First-principles data

r2SCAN shifted to the HSE06 gap run on Sr2CuInO3S (space group P4/nmm, No. 129) finished: calculated energy difference ΔE (absorption onset minus band gap) = 0.12 eV, optical absorption edge at 10 μm⁻¹ (direct transitions only) = 3.86 eV, coefficient of direct absorption for 589 nm light = 0.88 per μm, ideal solar conversion efficiency of a 0.5 micron thick PV cell without phonon-assisted absorption = 17.6 %
r2SCAN shifted to the HSE06 gap run on TlBeInF4 (space group P2_1/m, No. 11) finished: calculated energy difference ΔE (absorption onset minus band gap) = 0.36 eV, optical absorption edge at 10 μm⁻¹ (direct transitions only) = 2.84 eV, coefficient of direct absorption for 589 nm light = 0.00 per μm, ideal solar conversion efficiency of a 0.5 micron thick PV cell without phonon-assisted absorption = 5.6 %
r2SCAN+rVV10 shifted to the HSE06 gap run on Ca5As8 (space group C2/m, No. 12) finished: calculated energy difference ΔE (absorption onset minus band gap) = 0.49 eV, optical absorption edge at 10 μm⁻¹ (direct transitions only) = 1.95 eV, coefficient of direct absorption for 589 nm light = 26 per μm, ideal solar conversion efficiency of a 0.5 micron thick PV cell without phonon-assisted absorption = 19.4 %
r2SCAN shifted to the HSE06 gap run on La6Ge2RuS14 (space group P3, No. 143) finished: calculated energy difference ΔE (absorption onset minus band gap) = 0.04 eV, optical absorption edge at 10 μm⁻¹ (direct transitions only) = 3.42 eV, coefficient of direct absorption for 589 nm light = 0.00 per μm, ideal solar conversion efficiency of a 0.5 micron thick PV cell without phonon-assisted absorption = 14.9 %
r2SCAN+rVV10 shifted to the HSE06 gap run on Zn4TeSe3 (space group R3m, No. 160) finished: calculated energy difference ΔE (absorption onset minus band gap) = 0.68 eV, optical absorption edge at 10 μm⁻¹ (direct transitions only) = 3.58 eV, coefficient of direct absorption for 589 nm light = 0.69 per μm, ideal solar conversion efficiency of a 0.5 micron thick PV cell without phonon-assisted absorption = 18.7 %
r2SCAN shifted to the HSE06 gap run on ErLu2N3 (space group P-3m1) (remark: 4f levels left out) finished: calculated energy difference ΔE (absorption onset minus band gap) = 0.66 eV, optical absorption edge at 10 μm⁻¹ (direct transitions only) = 1.63 eV, coefficient of direct absorption for 589 nm light = 20 per μm, ideal solar conversion efficiency of a 0.5 micron thick PV cell without phonon-assisted absorption = 14.6 %
r2SCAN+rVV10 shifted to the HSE06 gap run on Cs2Be2AsP (space group Cm, No. 8) finished: calculated energy difference ΔE (absorption onset minus band gap) = 0.43 eV, optical absorption edge at 10 μm⁻¹ (direct transitions only) = 2.83 eV, coefficient of direct absorption for 589 nm light = 0.00 per μm, ideal solar conversion efficiency of a 0.5 micron thick PV cell without phonon-assisted absorption = 7.8 %
r2SCAN shifted to the HSE06 gap run on Li2TcO4 (space group I-42d, No. 122) finished: calculated energy difference ΔE (absorption onset minus band gap) = 0.00 eV, optical absorption edge at 10 μm⁻¹ (direct transitions only) = 5.06 eV, coefficient of direct absorption for 589 nm light = 5.2 per μm, ideal solar conversion efficiency of a 0.5 micron thick PV cell without phonon-assisted absorption = 20.7 %
r2SCAN shifted to the HSE06 gap run on ReAlSi (space group P4/nmm, No. 129) finished: calculated energy difference ΔE (absorption onset minus band gap) = 0.64 eV, optical absorption edge at 10 μm⁻¹ (direct transitions only) = 2.48 eV, coefficient of direct absorption for 589 nm light = 7.9 per μm, ideal solar conversion efficiency of a 0.5 micron thick PV cell without phonon-assisted absorption = 15.3 %
r2SCAN shifted to the HSE06 gap+SOC run on BaBeTh2N4 (space group Cmcm, No. 63) finished: calculated energy difference ΔE (absorption onset minus band gap) = 0.84 eV, optical absorption edge at 10 μm⁻¹ (direct transitions only) = 3.37 eV, coefficient of direct absorption for 589 nm light = 0.21 per μm, ideal solar conversion efficiency of a 0.5 micron thick PV cell without phonon-assisted absorption = 10.3 %
r2SCAN+rVV10 shifted to the HSE06 gap run on Ca2CdUS6 (space group R3, No. 146) finished: calculated energy difference ΔE (absorption onset minus band gap) = 0.19 eV, optical absorption edge at 10 μm⁻¹ (direct transitions only) = 2.71 eV, coefficient of direct absorption for 589 nm light = 0.00 per μm, ideal solar conversion efficiency of a 0.5 micron thick PV cell without phonon-assisted absorption = 11.8 %
r2SCAN shifted to the HSE06 gap run on KLiIn2O4 (space group Cmcm) finished: calculated energy difference ΔE (absorption onset minus band gap) = 0.33 eV, optical absorption edge at 10 μm⁻¹ (direct transitions only) = 4.06 eV, coefficient of direct absorption for 589 nm light = 0.00 per μm, ideal solar conversion efficiency of a 0.5 micron thick PV cell without phonon-assisted absorption = 5.1 %
r2SCAN+rVV10 shifted to the HSE06 gap run on C22H10N8PtS8 (space group P-1, No. 2) finished: calculated energy difference ΔE (absorption onset minus band gap) = 0.01 eV, optical absorption edge at 10 μm⁻¹ (direct transitions only) = 0.89 eV, ideal solar conversion efficiency of a 0.5 micron thick PV cell without phonon-assisted absorption = 14.6 %
r2SCAN shifted to the HSE06 gap run on CaSnS2 (space group Pmn2_1, No. 31) finished: calculated energy difference ΔE (absorption onset minus band gap) = 0.01 eV, optical absorption edge at 10 μm⁻¹ (direct transitions only) = 1.84 eV, coefficient of direct absorption for 589 nm light = 13 per μm, ideal solar conversion efficiency of a 0.5 micron thick PV cell without phonon-assisted absorption = 30.8 %
r2SCAN+rVV10 shifted to the HSE06 gap run on Bi2Sn2Se5 (space group P-3m1, No. 164) finished: calculated energy difference ΔE (absorption onset minus band gap) = 0.22 eV, optical absorption edge at 10 μm⁻¹ (direct transitions only) = 1.19 eV, coefficient of direct absorption for 589 nm light = 55 per μm, ideal solar conversion efficiency of a 0.5 micron thick PV cell without phonon-assisted absorption = 16.7 %
r2SCAN shifted to the HSE06 gap run on BaSn3O4 (space group P-62c, No. 190) finished: calculated energy difference ΔE (absorption onset minus band gap) = 0.02 eV, optical absorption edge at 10 μm⁻¹ (direct transitions only) = 3.48 eV, coefficient of direct absorption for 589 nm light = 0.00 per μm, ideal solar conversion efficiency of a 0.5 micron thick PV cell without phonon-assisted absorption = 10.6 %
r2SCAN+rVV10 shifted to the HSE06 gap run on ZrSe2Br2 (space group C2/m, No. 12) finished: calculated energy difference ΔE (absorption onset minus band gap) = 0.44 eV, optical absorption edge at 10 μm⁻¹ (direct transitions only) = 2.83 eV, coefficient of direct absorption for 589 nm light = 0.47 per μm, ideal solar conversion efficiency of a 0.5 micron thick PV cell without phonon-assisted absorption = 15.5 %
r2SCAN shifted to the HSE06 gap run on BaLaMgRuO6 (space group I-4, No. 82) finished: calculated energy difference ΔE (absorption onset minus band gap) = 0.30 eV, optical absorption edge at 10 μm⁻¹ (direct transitions only) = 2.99 eV, coefficient of direct absorption for 589 nm light = 0.00 per μm, ideal solar conversion efficiency of a 0.5 micron thick PV cell without phonon-assisted absorption = 7.0 %
r2SCAN shifted to the HSE06 gap+SOC run on SrMgBiI (space group R-3m, No. 166) finished: calculated energy difference ΔE (absorption onset minus band gap) = 0.28 eV, optical absorption edge at 10 μm⁻¹ (direct transitions only) = 2.55 eV, coefficient of direct absorption for 589 nm light = 5.5 per μm, ideal solar conversion efficiency of a 0.5 micron thick PV cell without phonon-assisted absorption = 24.4 %
r2SCAN shifted to the HSE06 gap run on AuTiS2 (space group P63/mmc) finished: calculated energy difference ΔE (absorption onset minus band gap) = 0.00 eV, optical absorption edge at 10 μm⁻¹ (direct transitions only) = 0.74 eV, ideal solar conversion efficiency of a 0.5 micron thick PV cell without phonon-assisted absorption = 9.2 %
r2SCAN shifted to the HSE06 gap run on Na2CaTeS4 (space group Imma, No. 74) finished: calculated energy difference ΔE (absorption onset minus band gap) = 0.73 eV, optical absorption edge at 10 μm⁻¹ (direct transitions only) = 2.39 eV, coefficient of direct absorption for 589 nm light = 4.8 per μm, ideal solar conversion efficiency of a 0.5 micron thick PV cell without phonon-assisted absorption = 13.7 %
r2SCAN+rVV10 shifted to the HSE06 gap run on Cs3K2AuBi2 (space group R-3m, No. 166) finished: calculated energy difference ΔE (absorption onset minus band gap) = 0.53 eV, optical absorption edge at 10 μm⁻¹ (direct transitions only) = 1.95 eV, coefficient of direct absorption for 589 nm light = 22 per μm, ideal solar conversion efficiency of a 0.5 micron thick PV cell without phonon-assisted absorption = 18.6 %
r2SCAN+U shifted to the HSE06 gap run on Co2MnV3(PO4)6 (space group P1, No. 1) finished: calculated energy difference ΔE (absorption onset minus band gap) = 0.01 eV, optical absorption edge at 10 μm⁻¹ (direct transitions only) = 1.66 eV, coefficient of direct absorption for 589 nm light = 5.2 per μm, ideal solar conversion efficiency of a 0.5 micron thick PV cell without phonon-assisted absorption = 24.3 %
r2SCAN+rVV10 shifted to the HSE06 gap run on YGaPo2 (space group R-3m) finished: calculated energy difference ΔE (absorption onset minus band gap) = 1.33 eV, optical absorption edge at 10 μm⁻¹ (direct transitions only) = 2.14 eV, coefficient of direct absorption for 589 nm light = 8.8 per μm, ideal solar conversion efficiency of a 0.5 micron thick PV cell without phonon-assisted absorption = 2.3 %
r2SCAN+U shifted to the HSE06 gap run on Mn2FeV3(PO4)6 (space group P1) finished: calculated energy difference ΔE (absorption onset minus band gap) = 0.01 eV, optical absorption edge at 10 μm⁻¹ (direct transitions only) = 1.84 eV, coefficient of direct absorption for 589 nm light = 2.7 per μm, ideal solar conversion efficiency of a 0.5 micron thick PV cell without phonon-assisted absorption = 16.7 %
r2SCAN+U shifted to the HSE06 gap run on Sr3CoO5 (space group I4/mcm) finished: calculated energy difference ΔE (absorption onset minus band gap) = 0.03 eV, optical absorption edge at 10 μm⁻¹ (direct transitions only) = 2.15 eV, coefficient of direct absorption for 589 nm light = 2.4 per μm, ideal solar conversion efficiency of a 0.5 micron thick PV cell without phonon-assisted absorption = 20.7 %
r2SCAN+rVV10 shifted to the HSE06 gap run on Fr2Ag2TiSe4 (space group C222, No. 21) finished: calculated energy difference ΔE (absorption onset minus band gap) = 0.58 eV, optical absorption edge at 10 μm⁻¹ (direct transitions only) = 3.02 eV, coefficient of direct absorption for 589 nm light = 0.00 per μm, ideal solar conversion efficiency of a 0.5 micron thick PV cell without phonon-assisted absorption = 6.2 %
r2SCAN+rVV10 shifted to the HSE06 gap run on Rb3PrPm2Te6 (space group C2/m) (remark: 4f levels left out) finished: calculated energy difference ΔE (absorption onset minus band gap) = 0.74 eV, optical absorption edge at 10 μm⁻¹ (direct transitions only) = 2.78 eV, coefficient of direct absorption for 589 nm light = 0.00 per μm, ideal solar conversion efficiency of a 0.5 micron thick PV cell without phonon-assisted absorption = 6.6 %
r2SCAN+rVV10 shifted to the HSE06 gap run on TlPuSe2 (space group P6_3/mmc, No. 194) finished: calculated energy difference ΔE (absorption onset minus band gap) = 0.84 eV, optical absorption edge at 10 μm⁻¹ (direct transitions only) = 2.79 eV, coefficient of direct absorption for 589 nm light = 0.00 per μm, ideal solar conversion efficiency of a 0.5 micron thick PV cell without phonon-assisted absorption = 7.0 %
r2SCAN+rVV10 shifted to the HSE06 gap run on In2Sn2Te5 (space group C2/m, No. 12) finished: calculated energy difference ΔE (absorption onset minus band gap) = 0.11 eV, optical absorption edge at 10 μm⁻¹ (direct transitions only) = 0.84 eV, coefficient of direct absorption for 589 nm light = 40 per μm, ideal solar conversion efficiency of a 0.5 micron thick PV cell without phonon-assisted absorption = 6.1 %
r2SCAN shifted to the HSE06 gap run on Cr2OSe (space group P2_1/m, No. 11) finished: calculated energy difference ΔE (absorption onset minus band gap) = 0.22 eV, optical absorption edge at 10 μm⁻¹ (direct transitions only) = 2.21 eV, coefficient of direct absorption for 589 nm light = 8.4 per μm, ideal solar conversion efficiency of a 0.5 micron thick PV cell without phonon-assisted absorption = 19.4 %
r2SCAN+rVV10 shifted to the HSE06 gap run on LiScPo2 (space group P-3m1) finished: calculated energy difference ΔE (absorption onset minus band gap) = 0.76 eV, optical absorption edge at 10 μm⁻¹ (direct transitions only) = 1.83 eV, coefficient of direct absorption for 589 nm light = 26 per μm, ideal solar conversion efficiency of a 0.5 micron thick PV cell without phonon-assisted absorption = 13.2 %